Formula & Symmetry & Case & Method & Magnetic moment per atom [μ_B/atom] \\
\hline
Co21Mn2B6 & Fm-3m & at 1.5 GPa & r2SCAN & 1.2 \\